Relaxed structures from a DFT study of interstitial Mo in ScAl7N8 (Cm)

They can include metastable forms and reference structures, such as a clean host or a free molecule. Learned potentials proposed many of the starting structures, and made any amorphous part.

A periodic cell (Al28MoN32Sc4), relaxed in r2SCAN with forces of up to 0.24 eV/Å left:
65
Lattice="-5.0116 6.3218 5.4805 5.0116 6.3218 -5.4805 -5.0257 6.3218 -5.484" pbc="T T T"
Al -0.078 11.21 -8.124
N -0.584 9.482 -7.474
Al -2.514 9.482 -7.32
Al -2.479 12.685 -7.292
N -0.573 12.736 -7.257
N -2.891 6.327 -5.483
N 1.945 6.354 -5.482
Al -4.991 9.482 -5.46
N -3.026 9.482 -5.473
Sc 0.014 9.482 -5.496
N 2.075 9.482 -5.478
N -2.891 12.636 -5.483
Al 0.035 6.344 -5.437
Sc -4.974 12.777 -5.447
Sc -4.974 18.83 -5.447
N -5.59 7.947 -4.553
Al -2.462 7.89 -4.564
Al 2.565 7.913 -4.554
N -5.59 11.016 -4.553
Al -2.462 11.074 -4.564
Al -2.321 14.152 -4.563
N -0.587 7.829 -4.51
N -0.586 11.135 -4.51
N -5.828 14.264 -4.395
N -5.828 17.343 -4.395
Mo -4.176 15.804 -3.953
Al -4.993 7.916 -2.795
N -3.113 7.873 -2.777
Al -4.993 11.048 -2.795
N -3.113 11.091 -2.777
N -3.073 4.773 -2.716
Al 0.007 7.905 -2.745
N 1.925 7.912 -2.733
Al 0.008 11.058 -2.745
N -3.073 14.191 -2.716
Al 0.025 4.782 -2.647
N 1.912 4.768 -2.645
Al -5.09 14.075 -2.644
N -5.558 9.482 -2.043
Al -2.613 9.482 -1.97
N -0.707 9.482 -1.963
N -0.626 6.366 -1.891
Al -7.454 9.482 -1.861
N -0.626 12.597 -1.891
Al -2.433 3.16 -1.814
N -0.537 3.16 -1.812
Al -2.501 6.339 -1.834
N -5.584 12.549 -1.776
Al -7.49 12.6 -1.811
Al -2.501 12.625 -1.834
Al -0.833 9.482 -0.106
Al -4.977 6.298 0.043
N -3.067 6.288 -0.001
N -7.403 9.482 -0.007
Sc -5.185 9.482 -0.018
N -2.888 9.482 -0.045
Al -2.446 4.729 0.927
Al -7.333 11.134 0.917
Al -2.655 7.849 0.998
Al -2.655 11.115 0.998
N -5.449 7.754 1.058
N -5.449 11.21 1.058
N -3.087 4.73 2.747
Al -4.987 7.859 2.834
N -3.1 7.874 2.835

A periodic cell (Al56MoN64Sc8), relaxed in r2SCAN with forces of up to 0.11 eV/Å left:
129
Lattice="-10.0372 -6.3218 -0.0035 10.0372 -6.3218 0.0035 0.0141 -6.3218 10.9645" pbc="T T T"
N -3.022 -9.483 0.005
Al -0.012 -9.482 0.031
N 1.954 -9.483 0.018
Al -5.015 -6.306 0.016
N -3.092 -6.331 0.004
Al 5.022 -6.337 0.019
N 6.946 -6.314 0.007
Sc 0.028 -6.244 0.032
Sc 4.838 -3.161 0.011
Sc 0.027 -0.078 0.032
Al 2.544 -11.052 0.943
Al -2.514 -11.037 0.934
Al -2.514 -7.928 0.934
Al 2.545 -7.914 0.943
Al -7.389 -7.826 0.903
Al 2.649 -4.818 0.906
N -0.608 -10.998 0.975
N -0.609 -7.967 0.974
N 4.447 -7.851 0.994
Al 7.435 -7.822 1.014
N -5.534 -7.735 1.034
N 4.504 -4.908 1.038
N -5.591 -4.792 0.991
Al -2.603 -4.822 1.011
N -0.773 -4.722 1.092
N -0.772 -1.6 1.092
Mo 0.83 -3.161 1.562
Al -0.001 -11.017 2.736
Al -0.001 -7.948 2.735
Al -4.995 -11.093 2.772
N -3.097 -11.073 2.772
Al 4.989 -11.075 2.782
N 1.914 -11.037 2.758
N -8.131 -7.854 2.773
Al -4.996 -7.873 2.772
N -3.097 -7.893 2.772
N 1.914 -7.929 2.757
Al 4.99 -7.89 2.781
N 6.89 -7.877 2.815
N -3.148 -4.767 2.812
N 1.907 -4.79 2.776
Al -0.082 -14.064 2.861
Al -0.082 -4.902 2.861
N -0.655 -9.483 3.549
N -0.618 -3.161 3.491
Al -2.534 -9.483 3.646
Al 7.494 -9.483 3.646
N -5.679 -6.315 3.568
N 4.359 -6.329 3.571
Al -2.503 -12.611 3.696
Al 2.484 -12.621 3.653
N -0.592 -12.549 3.74
Al -7.481 -9.483 3.659
N -5.572 -9.483 3.662
Al 2.541 -9.482 3.676
N 4.452 -9.482 3.685
Al -2.503 -6.354 3.695
N -0.593 -6.417 3.74
Al 2.484 -6.345 3.653
N -2.993 -12.646 5.503
N 1.958 -12.629 5.51
Sc 4.974 -12.645 5.5
N -8.019 -9.483 5.475
Al -5.022 -9.482 5.511
N -3.062 -9.483 5.504
Sc -0.042 -9.483 5.488
N 2.028 -9.483 5.495
Al 5.035 -9.482 5.519
N 7.008 -9.482 5.504
Sc 9.996 -9.483 5.485
N -2.993 -6.319 5.503
N 1.958 -6.337 5.51
Sc 4.974 -6.32 5.5
Al 0.017 -12.619 5.556
Al 0.016 -6.346 5.557
Al -2.478 -14.205 6.438
Al 2.507 -14.239 6.426
Al -2.498 -11.084 6.425
Al 7.56 -11.082 6.442
Al -7.531 -11.048 6.422
Al 2.533 -11.038 6.443
Al -2.498 -7.881 6.425
Al 2.533 -7.927 6.443
N -0.594 -14.125 6.481
N -0.618 -11.149 6.491
N -5.653 -10.963 6.463
N 4.416 -10.968 6.47
N -5.653 -8.002 6.463
N 4.416 -7.997 6.47
N -0.619 -7.817 6.491
N -0.594 -4.84 6.481
Al -4.972 -14.238 8.217
N -3.072 -14.228 8.238
N 1.917 -14.209 8.24
Al 4.989 -14.227 8.219
N -8.12 -11.078 8.237
Al -5.048 -11.06 8.216
N -3.15 -11.079 8.214
Al 0.008 -11.076 8.24
N 6.965 -11.06 8.241
Al 5.066 -11.049 8.22
N -3.15 -7.887 8.214
Al 0.008 -7.89 8.24
Al 0.005 -14.201 8.257
N 1.914 -11.062 8.251
N 1.914 -7.903 8.251
Al 0.005 -4.765 8.258
N -5.659 -9.483 9.035
Al -2.572 -9.483 8.99
N -0.685 -9.483 9.019
N 4.46 -9.483 8.96
Al 2.481 -15.805 9.132
N -5.561 -12.652 9.131
Al -7.471 -12.648 9.131
Al -2.523 -12.643 9.133
N -0.64 -12.627 9.062
Al 2.567 -12.639 9.134
N 4.477 -12.635 9.135
Al 7.515 -12.645 9.137
Al 2.574 -9.483 9.12
N -0.639 -6.339 9.061
Al -2.48 -15.805 9.162
N -0.55 -15.805 9.151
Sc -4.97 -9.483 10.943
N -2.825 -9.483 10.938
Al -0.786 -9.483 10.869
N 2.127 -12.685 10.955
N -7.911 -12.602 10.951
N 2.579 -9.483 10.96

A periodic cell (Al28MoN32Sc4, charge -2, atomic moments summing to 1.3 μB), relaxed in r2SCAN with forces of up to 0.16 eV/Å left:
65
Lattice="-5.0116 6.3218 5.4805 5.0116 6.3218 -5.4805 -5.0257 6.3218 -5.484" pbc="T T T"
Al 0.008 11.086 -8.191
Al -2.55 9.576 -7.259
N -0.72 9.606 -7.343
Al -2.464 12.7 -7.295
N -0.521 12.713 -7.314
N -3.239 16.147 -5.648
Sc 4.985 6.335 -5.468
Sc 0.059 9.645 -5.492
N -3.032 12.533 -5.538
N 1.961 6.341 -5.431
N -2.983 6.396 -5.441
Al 0.024 6.358 -5.441
Al -5.025 9.502 -5.437
N -3.109 9.473 -5.437
N 2.173 9.512 -5.442
Al -2.455 7.942 -4.544
N -0.575 7.897 -4.526
Al 2.547 7.928 -4.538
N -5.61 8.005 -4.486
Al -2.697 11.021 -4.502
N -0.784 11.317 -4.46
Al -1.349 13.152 -4.462
N -5.693 17.369 -4.457
N -5.506 10.987 -4.435
Mo -3.199 14.438 -4.398
N -5.741 14.469 -4.422
N -3.069 4.761 -2.763
Al 0.054 4.807 -2.759
Al 0.041 7.964 -2.767
N 1.927 4.803 -2.719
Al -4.998 7.967 -2.729
N -3.085 7.95 -2.734
N 1.934 7.951 -2.734
Al -5.014 11.077 -2.654
N -3.136 11.084 -2.661
Al -0.021 11.135 -2.739
Al -5.221 14.308 -2.622
N -3.373 14.347 -2.329
Al -2.364 6.356 -1.969
N -0.531 6.388 -2.025
N -5.685 9.504 -1.91
N -0.615 9.542 -1.866
Al -7.571 9.554 -1.875
N -0.662 12.719 -1.949
Al -2.415 3.206 -1.809
N -0.491 3.202 -1.833
Al -2.527 9.519 -1.778
N -5.624 12.635 -1.773
Al -7.494 12.656 -1.776
Al -2.582 12.737 -1.84
Al -4.468 6.033 -0.232
N -2.599 6.283 -0.112
Sc -0.133 6.451 0.026
N -3.069 9.541 -0.001
Al -0.117 9.587 -0.004
Sc -5.317 9.319 0.103
Al -2.335 4.727 0.938
Al -7.481 11.14 0.915
Al -2.542 11.058 0.946
N -4.655 7.501 0.962
Al -2.689 7.94 0.954
N -5.603 11.172 0.972
N -3.119 4.829 2.676
Al -4.849 7.925 2.811
N -2.98 7.948 2.915

A periodic cell (Al28MoN32Sc4, charge -1, atomic moments summing to 0.7 μB), relaxed in r2SCAN with forces of up to 0.14 eV/Å left:
65
Lattice="-5.0116 6.3218 5.4805 5.0116 6.3218 -5.4805 -5.0257 6.3218 -5.484" pbc="T T T"
Al 0.016 11.09 -8.269
N -0.645 9.637 -7.341
Al -2.459 12.687 -7.319
N -0.498 12.69 -7.341
Al -2.481 9.628 -7.236
N -3.182 12.445 -5.671
N -3.187 16.053 -5.61
Al 0.023 6.32 -5.435
N 1.967 6.342 -5.439
N -3.026 6.373 -5.445
Al -4.978 9.537 -5.413
N -3.049 9.497 -5.414
N 2.059 9.542 -5.447
Sc -0.017 9.573 -5.443
Al 2.529 7.948 -4.555
Al -2.48 7.921 -4.541
N -0.593 7.861 -4.532
N -5.621 8.015 -4.522
Al -2.655 11.119 -4.542
N -0.646 11.37 -4.518
Mo -3.155 14.265 -4.487
N -5.676 17.369 -4.519
N -5.568 10.974 -4.423
N -5.75 14.456 -4.447
Al -1.202 13.161 -3.976
N -3.091 4.75 -2.758
Al 0.059 4.825 -2.75
N 1.943 4.791 -2.759
Al 0.034 7.941 -2.762
N 1.932 7.943 -2.754
Al -4.999 7.968 -2.757
N -3.098 7.941 -2.744
Al -5.006 11.057 -2.666
N -3.116 11.065 -2.69
Al 0.034 11.113 -2.734
Al -5.195 14.309 -2.655
N -3.344 14.348 -2.395
N -0.682 12.781 -2.077
Al -2.424 6.341 -1.968
N -0.594 6.389 -2.034
Al -7.557 9.532 -1.875
N -5.68 9.485 -1.919
N -0.596 9.545 -1.887
Al -2.443 3.207 -1.809
N -0.493 3.24 -1.787
Al -2.526 9.508 -1.799
Al -7.446 12.649 -1.751
N -5.581 12.627 -1.769
Al -2.668 12.719 -1.837
Al -4.614 6.258 -0.197
N -2.758 6.228 -0.119
Sc -0.076 12.673 -0.056
Sc -0.19 6.403 0.002
N -3.073 9.535 -0.031
Al -0.085 9.555 -0.017
Sc -5.381 9.306 0.111
Al -2.539 11.038 0.913
Al -7.508 11.127 0.925
Al -2.381 4.725 0.96
Al -2.676 7.967 0.966
N -5.625 11.157 0.987
N -4.615 7.621 1.09
N -3.099 4.83 2.72
Al -4.691 8.051 2.927
N -2.865 7.974 2.975

A periodic cell (Al28MoN32Sc4, charge -4), relaxed in r2SCAN with forces of up to 0.10 eV/Å left:
65
Lattice="-5.0116 6.3218 5.4805 5.0116 6.3218 -5.4805 -5.0257 6.3218 -5.484" pbc="T T T"
Sc -0.017 12.64 -10.925
Al 0.019 11.094 -8.155
N -0.738 9.629 -7.285
Al -2.462 12.698 -7.336
N -0.523 12.744 -7.348
Al -2.574 9.582 -7.239
N -3.169 16.173 -5.674
N -3.012 12.462 -5.618
N 2.265 9.483 -5.466
Al -5.046 15.853 -5.454
N 1.966 6.326 -5.446
N -2.967 6.411 -5.432
Al 0.027 6.365 -5.432
N -3.183 9.457 -5.443
Sc 0.1 9.762 -5.445
Al 2.561 7.912 -4.566
Al -2.441 7.974 -4.56
Al -1.371 13.021 -4.583
N -0.56 7.916 -4.529
N -5.601 7.993 -4.487
Al -2.812 11.002 -4.464
N -5.529 11.013 -4.437
N -5.662 17.34 -4.445
N -0.963 11.185 -4.317
Mo -3.178 14.399 -4.311
N -5.742 14.504 -4.328
N -3.049 4.806 -2.759
Al 0.078 4.799 -2.782
N 1.943 4.791 -2.754
N -3.07 7.97 -2.75
Al 0.057 7.972 -2.771
N 1.942 7.959 -2.771
Al -4.988 7.984 -2.741
Al -0.057 11.118 -2.71
N -3.203 11.047 -2.601
Al -5.06 11.092 -2.646
Al -5.23 14.324 -2.564
N -3.392 14.374 -2.287
N -0.472 6.382 -2.055
Al -2.294 6.4 -2.001
N -0.489 3.206 -1.864
N -5.699 9.5 -1.917
Al -7.577 9.562 -1.904
Al -2.587 12.73 -1.9
N -0.658 12.7 -1.894
Al -2.402 3.225 -1.832
N -0.608 9.513 -1.809
Al -7.525 12.664 -1.78
Al -2.529 9.512 -1.744
N -5.657 12.645 -1.748
Al -4.318 6.043 -0.288
N -2.456 6.43 -0.157
Al -0.071 3.188 0.035
Sc -0.11 6.518 0.047
N -3.101 9.532 0.019
Sc -5.412 9.264 0.119
Al -2.403 4.781 0.859
N -4.665 7.428 0.933
Al -2.519 11.04 0.925
Al -7.469 11.143 0.915
Al -2.666 7.969 0.97
N -5.595 11.164 0.961
N -3.137 4.838 2.659
Al -4.916 7.888 2.765
N -3.027 7.955 2.916

A periodic cell (Al28MoN32Sc4, charge -1, atomic moments summing to 0.8 μB), relaxed in r2SCAN with forces of up to 0.19 eV/Å left:
65
Lattice="-5.0116 6.3218 5.4805 5.0116 6.3218 -5.4805 -5.0257 6.3218 -5.484" pbc="T T T"
Al -0.079 11.067 -8.122
Al -2.558 9.482 -7.257
N -0.683 9.482 -7.285
Al -2.452 12.654 -7.304
N -0.546 12.672 -7.287
N -2.843 6.371 -5.504
Al 0.032 6.363 -5.451
N 1.937 6.355 -5.479
N 2.113 9.482 -5.469
N -2.843 12.592 -5.504
Al -5.019 9.482 -5.433
N -3.079 9.482 -5.423
Sc 0.043 9.482 -5.411
Sc -4.927 12.879 -5.425
Sc -4.927 18.729 -5.425
N -5.584 7.907 -4.562
Al -2.459 7.904 -4.554
N -5.584 11.057 -4.562
Al -2.459 11.06 -4.554
Al -2.288 14.104 -4.59
N -0.585 7.817 -4.485
Al 2.584 7.898 -4.55
N -0.585 11.147 -4.485
N -5.871 14.331 -4.357
N -5.871 17.276 -4.358
Mo -4.103 15.804 -4.258
N -3.133 7.841 -2.782
Al -5.004 7.878 -2.805
Al -5.004 11.086 -2.805
N -3.133 11.123 -2.782
N -3.073 4.732 -2.728
Al 0.001 7.905 -2.723
N 1.936 7.907 -2.721
Al 0.001 11.058 -2.723
N -3.073 14.231 -2.728
Al 0.02 4.791 -2.63
N 1.893 4.756 -2.635
Al -5.09 14.219 -2.641
N -5.531 9.482 -2.071
N -0.811 9.482 -2.064
Al -2.69 9.482 -2.009
N -0.634 6.368 -1.864
N -0.634 12.595 -1.864
Al -2.427 3.16 -1.815
N -0.535 3.16 -1.805
Al -2.512 6.325 -1.828
Al -7.445 9.482 -1.838
Al -7.463 12.632 -1.823
N -5.558 12.614 -1.807
Al -2.511 12.639 -1.828
Al -0.89 9.482 -0.202
N -2.918 9.482 -0.077
Al -4.979 6.278 0.029
N -3.074 6.287 0.002
N -7.285 9.482 0.016
Sc -5.181 9.482 -0.022
Al -2.427 4.744 0.931
Al -7.3 11.182 0.89
Al -2.683 7.865 1.003
Al -2.683 11.099 1.003
N -5.419 7.732 1.063
N -5.419 11.231 1.063
N -3.076 4.735 2.759
N -3.118 7.885 2.846
Al -4.992 7.851 2.851

A periodic cell (Al28MoN32Sc4, charge -1, atomic moments summing to 2.4 μB), relaxed in r2SCAN with forces of up to 0.37 eV/Å left:
65
Lattice="-5.0116 6.3218 5.4805 5.0116 6.3218 -5.4805 -5.0257 6.3218 -5.484" pbc="T T T"
Al -0.036 11.033 -8.16
Al -2.538 9.482 -7.251
N -0.66 9.482 -7.309
Al -2.441 12.651 -7.291
N -0.541 12.65 -7.298
N 1.926 6.342 -5.459
N -2.834 6.376 -5.484
Al 0.022 6.36 -5.453
N 2.108 9.482 -5.45
N -2.833 12.588 -5.485
Al 0.022 12.604 -5.453
Al -5.015 9.482 -5.431
N -3.067 9.482 -5.414
Sc 0.044 9.482 -5.419
Sc -4.918 12.876 -5.418
Sc -4.918 18.732 -5.418
Mo -4.038 15.804 -4.664
N -5.588 7.904 -4.567
Al 2.577 7.89 -4.553
N -5.588 11.059 -4.567
N -0.577 7.816 -4.482
Al -2.449 7.909 -4.543
Al -2.449 11.055 -4.543
N -0.578 11.148 -4.482
Al -2.295 14.078 -4.505
N -5.884 14.346 -4.367
N -5.884 17.261 -4.368
N -3.139 7.828 -2.78
Al -5.005 7.855 -2.81
Al -5.005 11.109 -2.81
N -3.139 11.136 -2.78
N -3.064 4.751 -2.661
Al 0 7.916 -2.714
N 1.944 7.898 -2.729
Al 0 11.048 -2.715
N -3.064 14.213 -2.661
Al -5.047 14.252 -2.679
Al 0.019 4.788 -2.612
N 1.891 4.754 -2.613
N -5.498 9.482 -2.09
N -0.862 9.482 -2.083
Al -2.74 9.482 -2.031
N -0.628 6.375 -1.852
Al -7.415 9.482 -1.903
N -0.628 12.589 -1.852
Al -2.436 3.16 -1.8
N -0.539 3.16 -1.793
Al -2.51 6.339 -1.79
Al -7.453 12.635 -1.81
N -5.553 12.635 -1.818
Al -2.51 12.624 -1.791
Al -1.012 9.482 -0.214
N -7.259 9.482 -0.05
N -2.946 9.482 -0.071
N -3.086 6.299 0.022
Sc -5.177 9.482 -0.025
Al -2.434 4.752 0.927
Al -2.701 7.854 1.032
Al -2.701 11.11 1.032
Al -7.307 11.207 0.975
N -5.43 7.74 1.077
N -5.43 11.223 1.077
N -3.068 4.744 2.752
Al -4.993 7.854 2.868
N -3.121 7.887 2.867

A periodic cell (Al56MoN64Sc8, charge -1, atomic moments summing to 0.8 μB), relaxed in r2SCAN:
129
Lattice="-10.0372 -6.3218 -0.0035 10.0372 -6.3218 0.0035 0.0141 -6.3218 10.9645" pbc="T T T"
N -2.94 -9.484 0.015
Al 0.027 -9.488 0.046
N 1.974 -9.484 0.005
Al -4.993 -6.318 0.015
N -3.043 -6.314 0.034
Sc -0.007 -6.31 0.018
N 2.058 -6.34 0.003
Al 5.035 -6.329 0.024
N 6.996 -6.321 0.017
Sc 10.01 -6.318 0.005
Al 0.003 -3.152 0.035
N 1.942 -3.185 0.01
Al -7.489 -7.942 0.843
Al 2.545 -11.06 0.898
Al -2.467 -11.048 0.948
Al -2.438 -7.916 0.938
Al 2.53 -7.898 0.945
Al 7.567 -7.916 0.948
N -5.605 -7.828 0.934
N -5.607 -4.814 0.946
Al 2.528 -4.77 0.937
Al -2.454 -4.712 0.939
N -0.59 -10.969 1.006
N -0.564 -7.992 0.995
N 4.415 -7.815 0.979
N 4.41 -4.843 0.973
N -0.582 -4.634 1.005
N -0.594 -1.666 1.001
N -8.068 -8.012 2.607
N -3.131 -11.06 2.736
N 1.958 -11.053 2.709
Al -4.886 -7.949 2.669
N -3.021 -7.911 2.731
Al 5.028 -7.897 2.731
N 6.918 -7.903 2.739
N 1.929 -4.757 2.742
Al 5.015 -4.763 2.727
Al -4.91 -4.724 2.684
N -3.029 -4.715 2.739
Al 0.053 -14.207 2.776
Al -0.006 -11.039 2.782
Al 0.007 -7.914 2.774
N 1.928 -7.931 2.759
Al 0.015 -4.703 2.781
Al -7.225 -6.468 3.211
N -5.411 -6.354 3.363
N 4.382 -6.331 3.536
Al -2.531 -12.639 3.576
N -0.675 -12.637 3.601
Al -7.45 -9.516 3.626
N -5.535 -9.482 3.612
N -0.656 -9.467 3.562
Al 2.61 -9.48 3.64
N 4.503 -9.495 3.638
Al 2.489 -6.335 3.641
N -0.599 -3.123 3.592
Al -2.525 -9.487 3.65
Al 7.553 -9.461 3.659
Al -2.481 -6.312 3.67
N -0.543 -6.31 3.664
Mo 1.601 -11.865 4.914
Sc 4.778 -12.559 5.43
N -7.85 -9.599 5.448
Sc 0.1 -15.624 5.524
N 1.085 -13.53 5.501
N -2.902 -12.662 5.482
Sc -0.006 -9.589 5.501
Al -5.06 -9.459 5.484
N -3.109 -9.46 5.484
N 2.125 -9.494 5.48
Al 5.041 -9.463 5.492
N 6.931 -9.496 5.464
N 1.981 -6.352 5.491
N -3.032 -6.301 5.472
Al 0.011 -6.303 5.509
Sc 5.03 -6.316 5.461
Al -0.683 -12.779 5.619
Al 2.508 -14.267 6.405
Al -7.47 -11.101 6.412
Al 7.555 -11.069 6.399
N -5.634 -7.966 6.448
Al -2.503 -7.856 6.391
Al 2.543 -7.914 6.41
N -0.598 -7.822 6.442
N -0.576 -4.78 6.431
Al -2.699 -14.319 6.522
N -5.569 -10.992 6.467
Al -2.609 -11.006 6.477
N 4.444 -7.962 6.475
N -0.78 -11.152 6.567
N 4.595 -10.864 6.579
N -0.93 -14.285 6.69
Al 2.759 -10.898 6.697
N 1.902 -14.217 8.249
N -8.109 -11.08 8.219
Al 0.004 -11.09 8.244
Al -5.034 -11.039 8.245
Al -4.999 -7.9 8.195
N -3.089 -7.909 8.226
Al 0.014 -7.89 8.202
N 1.935 -7.894 8.23
Al 0.007 -4.748 8.2
N -3.2 -14.245 8.342
Al -0.016 -14.209 8.27
N -3.147 -11.041 8.291
Al 5.133 -11.026 8.297
N 7.015 -11.036 8.269
Al 4.969 -7.912 8.274
N 1.915 -11.043 8.364
N -5.676 -9.458 9.002
N -0.613 -6.327 9.017
Al 2.48 -15.798 9.107
Al 2.572 -12.656 9.143
Al -7.492 -12.633 9.126
Al -2.538 -12.642 9.14
N -0.653 -12.638 9.069
N 4.501 -12.636 9.145
Al 7.546 -12.648 9.121
Al -2.447 -9.47 9.134
N -0.537 -9.472 9.15
N 4.354 -9.485 9.062
Al -2.417 -15.796 9.162
N -0.513 -15.819 9.189
N -5.59 -12.626 9.153
Al 2.482 -9.466 9.176
Sc 5.021 -15.787 10.926
N -7.975 -12.649 10.949
N -2.945 -9.472 10.958
Sc 5.049 -9.502 10.957

A periodic cell (Al56MoN64Sc8, charge -1, atomic moments summing to 0.8 μB), relaxed in r2SCAN:
129
Lattice="-10.0372 -6.3218 -0.0035 10.0372 -6.3218 0.0035 0.0141 -6.3218 10.9645" pbc="T T T"
N -2.963 -9.483 0.011
Al 0.004 -9.483 0.032
N 1.971 -9.483 0.001
Al 5.045 -6.357 0.002
Al -4.993 -6.287 -0.001
N 2.725 -3.162 0.019
Sc 4.876 -3.161 0.005
Sc 0.09 -6.115 0.053
Sc 0.09 -0.207 0.053
Al -2.47 -11.059 0.916
N -0.566 -11.036 0.949
Al 2.56 -11.034 0.926
Al -2.47 -7.907 0.916
N -0.566 -7.929 0.949
Al 2.56 -7.931 0.926
Al -7.335 -7.774 0.853
Al 2.703 -4.87 0.857
N 4.464 -7.866 0.988
Al 7.421 -7.855 1.018
N -5.483 -7.71 1.022
N 4.555 -4.934 1.025
N -5.573 -4.778 0.985
Al -2.617 -4.789 1.015
N -0.812 -4.634 1.134
N -0.812 -1.688 1.133
Mo 0.917 -3.161 1.225
Al 0.012 -11.052 2.716
N 1.93 -11.046 2.742
N -8.126 -7.905 2.738
Al 0.012 -7.914 2.715
N 1.93 -7.92 2.742
N 1.912 -4.739 2.742
Al -4.958 -11.102 2.754
N -3.057 -11.084 2.763
Al 4.983 -11.073 2.778
Al -4.958 -7.863 2.754
N -3.057 -7.881 2.763
Al 4.983 -7.892 2.778
N 6.87 -7.888 2.823
N -3.167 -4.756 2.82
Al -0.076 -14.217 2.86
Al -0.076 -4.749 2.861
N -0.62 -9.483 3.52
Al 2.477 -12.645 3.63
Al -7.457 -9.483 3.633
N -5.538 -9.483 3.633
Al -2.501 -9.483 3.624
N -5.684 -6.324 3.553
Al 2.477 -6.321 3.63
N 4.354 -6.32 3.556
Al -2.466 -12.638 3.676
N -0.553 -12.615 3.702
Al 2.535 -9.483 3.667
N 4.443 -9.482 3.691
Al 7.452 -9.483 3.702
N -0.553 -6.35 3.702
Al -2.466 -6.328 3.677
N -0.713 -3.161 3.68
N -2.978 -12.654 5.482
Al 0.021 -12.641 5.53
N 1.964 -12.638 5.493
Sc 4.989 -12.641 5.477
N -7.986 -9.483 5.451
Al -5.002 -9.483 5.482
N -3.038 -9.483 5.484
Sc -0.039 -9.482 5.475
N 2.033 -9.483 5.488
Al 5.013 -9.482 5.534
N -2.978 -6.311 5.483
Al 0.021 -6.323 5.53
N 1.964 -6.327 5.492
Sc 4.989 -6.324 5.477
Sc -0.018 -15.804 5.563
N 6.955 -9.482 5.55
Al -2.477 -14.205 6.444
Al 2.524 -14.24 6.404
Al -2.479 -11.094 6.402
Al 7.56 -11.082 6.447
Al -7.514 -11.046 6.4
N -5.639 -10.962 6.433
Al 2.529 -11.044 6.437
N -5.639 -8.004 6.432
Al -2.479 -7.872 6.402
Al 2.529 -7.921 6.436
N -0.599 -14.11 6.507
N -0.601 -11.166 6.458
N 4.409 -10.982 6.466
N 4.409 -7.983 6.466
N -0.6 -7.798 6.458
N -0.598 -4.855 6.507
Al -4.955 -14.237 8.209
N -3.056 -14.224 8.247
N 1.93 -14.212 8.216
Al 4.988 -14.218 8.19
N -8.108 -11.075 8.212
Al -5.048 -11.07 8.186
N -3.164 -11.101 8.175
Al 0.01 -11.065 8.223
N 1.922 -11.058 8.249
Al 5.082 -11.051 8.213
N -3.165 -7.865 8.176
Al 0.01 -7.9 8.223
N 1.922 -7.908 8.249
Al 0.014 -14.181 8.276
N 6.982 -11.064 8.25
Al 0.014 -4.784 8.277
Al -2.632 -9.483 8.921
N -0.785 -9.482 8.882
N 4.487 -9.483 8.94
N -5.653 -9.483 8.996
N -0.525 -15.804 9.146
Al 2.486 -15.805 9.114
Al 7.535 -12.656 9.136
Al -7.452 -12.64 9.108
N -5.545 -12.648 9.111
Al -2.502 -12.632 9.132
N -0.619 -12.604 9.08
Al 2.585 -12.647 9.112
N 4.492 -12.639 9.114
Al 2.589 -9.483 9.143
N -0.619 -6.361 9.08
Al -2.455 -15.805 9.164
Al -0.828 -9.484 10.74
N 2.189 -12.733 10.922
N -7.849 -12.555 10.918
Sc -4.982 -9.483 10.913
N -2.859 -9.483 10.877
N 6.976 -12.66 10.964
N -3.062 -12.628 10.961
